According to r²SCAN+rVV10, an isolated slab with 8 metal-atom layers built from bulk ferroelectric Pca21 ZrO₂ in the (101) orientation (bulk P along [001], 3 surface oxygen per face per 37 Å² cell replaced, each by 2 fluorine atoms) (remark: not checked against measurements; it may have no barrier to the lower form; only metastable) has an average bond length d_avg in cation layer 1 counted from the face on the positive side of the polarization of 2.051 angstrom, an average bond length d_avg in cation layer 2 counted from the face on the positive side of the polarization of 2.155 angstrom, an average bond length d_avg in cation layer 3 counted from the face on the positive side of the polarization of 2.139 angstrom, an average bond length d_avg in cation layer 4 counted from the face on the positive side of the polarization of 2.131 angstrom, an average bond length d_avg in cation layer 5 counted from the face on the positive side of the polarization of 2.132 angstrom and an average bond length d_avg in cation layer 6 counted from the face on the positive side of the polarization of 2.160 angstrom.
According to r²SCAN+rVV10, a free-standing (001) film of 2 cation layers cut from polar orthorhombic (Pca21) Hf0.5Zr0.5O2 (polar axis c, Hf and Zr in alternate planes, with 2 H2O taken up on each face and 1 × (H⁺ taken off on the positive face and H⁺ added on the negative face) per 26 Å² cell) (remark: not checked against measurements) has an average bond length d_avg in cation layer 1 counted from the face on the positive side of the polarization of 2.140 angstrom and an average bond length d_avg in cation layer 2 counted from the face on the positive side of the polarization of 2.135 angstrom.
At the r²SCAN+rVV10 level, a freestanding anatase (I41/amd) TiO₂ (001) slab with 6 cation layers (2×2 cell of area 57 Å², 3 O on each side replaced one-for-one with NH) (remark: not checked against measurements) shows an average bond length in cation layer 1 from the surface (averaged over both surfaces) of 1.916 angstrom, an average bond length in cation layer 2 from the surface (averaged over both surfaces) of 1.951 angstrom and an average bond length in cation layer 3 from the surface (averaged over both surfaces) of 1.945 angstrom.
According to r²SCAN+rVV10, a free-standing (011) film of 5 cation layers cut from polar orthorhombic (Pmn21) HfO2 (indexed on a 3.4 × 5.1 × 3.8 Å cell, with 1 × (F⁻ added on the positive face and O replaced by F on the negative face) per 43 Å² cell) (remark: not checked against measurements; it may have no barrier to the lower form; only metastable) has an average bond length d_avg in cation layer 1 counted from the face on the positive side of the polarization of 2.121 angstrom, an average bond length d_avg in cation layer 2 counted from the face on the positive side of the polarization of 2.117 angstrom, an average bond length d_avg in cation layer 3 counted from the face on the positive side of the polarization of 2.126 angstrom, an average bond length d_avg in cation layer 4 counted from the face on the positive side of the polarization of 2.130 angstrom and an average bond length d_avg in cation layer 5 counted from the face on the positive side of the polarization of 2.117 angstrom.